Simulation summary

According to PET-OMat-S+D3(BJ) (machine-learned potential), Y2In2SeS5 (space group Cm) has a volume of 25.5 A^3/atom. At the HSE06 level, TiNbMo2O6 (space group R3) (on the lattice of TiVMo2O6) shows a largest atomic spin magnetic moment of 1.894 μB. At the HSE06 level, Sr3N2 (strontium nitride) (space group C2/m) (+3% uniaxial strain along [100], other dimensions held) shows a computed Eg (direct) of 1.435 eV. According to r²SCAN, Ti3Ni4Ge4 (space group Immm) (+1% biaxial strain in the (001) plane, other dimensions held) has an average nearest-neighbor distance of 2.431 Å, a smallest first-neighbour distance of titanium of 2.646 Å and a longest Ti–neighbour distance in the first coordination sphere of 2.805 Å.